Simulation summary

| Formula | Space group | System | Functional | Calculated band-gap energy [eV] | experiment |
|---|---|---|---|---|---|
| CGa2S | P3m1, no. 156 | +2% biaxial strain in the (0001) plane | HSE06@PBE | 1.74 | - |
| TiSi2C3 | P3m1 | - | optB88-vdW | 0.97 | - |
| B2 MnNi | - | on the lattice of NiZn | DFT-PBE | 0.00 | unstrained MnNi (L1_0, P4/mmm): band gap = 0 eV (a metal, no gap) |
| Fe8Hf3Nb | P3m1, no. 156 | +0.8% uniaxial strain along [0001] | LAK | 0.00 | - |
| Y2Sc2AlIn3N8 | P2 | - | DFT-PBE | 1.10 | - |
| AlB2-type vanadium diboride | - | - | rSCAN | 0.00 | band gap = 0 eV (a metal, no gap) |
| CoFe2Ni | P4/mmm, no. 123 | +1.5% shear strain between [001] and [100] | DFT-PBEsol | 0.00 | - |
| CSi4 | Cm, no. 8 | +1% biaxial strain in the (0001) plane, other dimensions held | DFT-PBEsol | 0.00 | Si0.8C0.2 (alloy, amorphous): band gap = 2.0 eV (film, plasma-deposited from SiH4 and C2H4) |